Ti₃GaO (Cmcm) was studied in DFT (r2SCAN), where its density of electronic states at εF equals 0.65 per eV per atom.
NiPdB (P2₁/m) was studied in DFT (r2SCAN), where its density of electronic states at εF equals 0.45 per eV per atom.